HSE06 on r2SCAN geometries predicts that a Ga atom (bonded to 4 O; 3.41 Å from the defect) at an O vacancy with two H 3.9 and 4.1 Å away (charge 0; as two H on metals; the missing O was bonded to 3 Ga; the metals nearest to the vacant site are Ga at 2.1 Å, Ga at 2.1 Å, Ga at 2.8 Å, Ga at 2.9 Å and Ga at 2.9 Å) in amorphous In-Ga mixed oxide with a molar In-to-Ga ratio of 1:5 (remark: such values missed their lab check; a learned potential made the glass; includes a lasting rearrangement of the glass) has a quadrupole coupling C_Q of ⁷¹Ga of -24.5 MHz.

HSE06 on r2SCAN geometries predicts that a Ga atom (bonded to 3 O and 1 H; to 4 O without the defect; 1.75 Å from the defect) at an O vacancy holding two H (charge 0; as two H on metals; the missing O was bonded to 3 Ga; nearest metals Ga at 1.8 Å, Ga at 1.9 Å, Ga at 2.0 Å, Ga at 2.8 Å and Ga at 3.2 Å) in Ga2O3 with an amorphous structure (remark: such values missed their lab check; a learned potential made the glass) has a quadrupole coupling C_Q of ⁷¹Ga of 27.7 MHz.

HSE06 on r2SCAN geometries predicts that a Ga atom (bonded to 5 O; to 4 O without the defect; 2.39 Å from the defect) at interstitial H (charge +1; as a hydroxyl; nearest metals Ga at 2.4 Å, Ga at 2.4 Å, Ga at 2.6 Å, Zn at 2.7 Å and Zn at 3.1 Å) in amorphous Ga-Zn oxide (Ga:Zn = 5:1) (remark: such values missed their lab check; a learned potential made the glass) has a quadrupole coupling C_Q of ⁷¹Ga of 22.6 MHz.

HSE06 on r2SCAN geometries gives a Ga atom (bonded to 4 O; 3.88 Å from the defect) at interstitial H (charge -1; as a hydroxyl; nearest metals Ga at 2.4 Å, Zn at 2.6 Å, Zn at 2.7 Å, Zn at 3.1 Å and Ga at 3.2 Å) in amorphous Ga-Zn mixed oxide with a molar Ga-to-Zn ratio of 2:1 (remark: such values missed their lab check; a learned potential made the glass; metals trap two of the electrons) a quadrupole coupling C_Q of ⁷¹Ga of -7.6 MHz.